First-principles data

[r2SCAN+rVV10] In2Sr2BaSb4 in C2/m: mean Ba Bader volume = 28.1 Å3, mean Sr Bader volume = 22.3 Å3, mean In Bader volume = 26.8 Å3, mean Sb Bader volume = 45.4 Å3
[r²SCAN] LaAuO2 in R-3m: mean La Bader volume = 19.5 Å3, mean Au Bader volume = 30.1 Å3, mean O Bader volume = 14.0 Å3
[r2SCAN+rVV10] La4SiPSe2 in P2/m: mean La Bader volume = 23.3 Å3, mean Si Bader volume = 35.2 Å3, mean P Bader volume = 33.1 Å3, mean Se Bader volume = 34.2 Å3
[r²SCAN] Pd3ScLa in P2_1/c: mean La Bader volume = 21.4 Å3, mean Sc Bader volume = 11.2 Å3, mean Pd Bader volume = 22.5 Å3
[r²SCAN] NiGdSb2 in P4/nmm: mean Gd Bader volume = 18.2 Å3, mean Ni Bader volume = 14.4 Å3, mean Sb Bader volume = 28.9 Å3
[r²SCAN] Ta3HfC2 in P-3m1: mean Hf Bader volume = 13.3 Å3, mean Ta Bader volume = 16.5 Å3, mean C Bader volume = 11.7 Å3
[r²SCAN] TiCuSr2S5 in Cmc2_1: mean Sr Bader volume = 18.0 Å3, mean Cu Bader volume = 12.7 Å3, mean Ti Bader volume = 9.3 Å3, mean S Bader volume = 27.0 Å3
[r²SCAN] RbThBS4 in P21/m: mean Rb Bader volume = 28.7 Å3, mean Th Bader volume = 20.3 Å3, mean B Bader volume = 3.9 Å3, mean S Bader volume = 29.3 Å3
[r²SCAN] InAu2Ba2 in Cmmm: mean Ba Bader volume = 28.2 Å3, mean Au Bader volume = 30.9 Å3, mean In Bader volume = 40.7 Å3
[r2SCAN+rVV10] C16H11N2OP in P-1: mean C Bader volume = 11.0 Å3, mean H Bader volume = 6.4 Å3, mean P Bader volume = 5.1 Å3, mean O Bader volume = 21.0 Å3, mean N Bader volume = 16.5 Å3
[r²SCAN] Zr3Te in P21/m: mean Zr Bader volume = 20.8 Å3, mean Te Bader volume = 31.6 Å3
[r²SCAN] MgCuSi in Imm2: mean Mg Bader volume = 5.8 Å3, mean Cu Bader volume = 18.0 Å3, mean Si Bader volume = 21.5 Å3
[r²SCAN] YCu7O12 in Im-3: mean Y Bader volume = 11.6 Å3, mean Cu Bader volume = 7.8 Å3, mean O Bader volume = 10.2 Å3
[r²SCAN] Na2SiO3 in Cmc21: mean Na Bader volume = 8.7 Å3, mean Si Bader volume = 2.9 Å3, mean O Bader volume = 18.7 Å3
[r²SCAN] Pd3MgP2 in C2/m: mean Mg Bader volume = 6.4 Å3, mean Pd Bader volume = 17.7 Å3, mean P Bader volume = 17.4 Å3
[r²SCAN] In2FeHf6 in P-62m: mean Hf Bader volume = 18.5 Å3, mean Fe Bader volume = 21.1 Å3, mean In Bader volume = 27.7 Å3
[r²SCAN] UCu2K2S4 in C2/m: mean K Bader volume = 21.0 Å3, mean Cu Bader volume = 13.1 Å3, mean U Bader volume = 19.3 Å3, mean S Bader volume = 28.5 Å3
[r²SCAN] MoTa6 in C2/m: mean Ta Bader volume = 17.6 Å3, mean Mo Bader volume = 18.2 Å3
[r²SCAN] Sn6Au2Ag in C2/m: mean Ag Bader volume = 21.5 Å3, mean Au Bader volume = 23.7 Å3, mean Sn Bader volume = 26.3 Å3
[r²SCAN] Pt2Mg3Ba2 in C2/m: mean Ba Bader volume = 30.2 Å3, mean Mg Bader volume = 12.5 Å3, mean Pt Bader volume = 44.1 Å3
[r²SCAN] ordered Mg1.5Zn3.5Pd in R-3m: mean Mg Bader volume = 7.0 Å3, mean Pd Bader volume = 21.2 Å3, mean Zn Bader volume = 18.4 Å3
[r²SCAN] CaAsS3 in P21/c: mean Ca Bader volume = 14.3 Å3, mean As Bader volume = 14.8 Å3, mean S Bader volume = 29.5 Å3
[r2SCAN+rVV10] NaBaAs in P-62m: mean Na Bader volume = 10.7 Å3, mean Ba Bader volume = 30.6 Å3, mean As Bader volume = 48.2 Å3
[r2SCAN+U] BiCrAsO6 in C2: mean Bi Bader volume = 17.6 Å3, mean Cr Bader volume = 6.8 Å3, mean As Bader volume = 5.9 Å3, mean O Bader volume = 12.7 Å3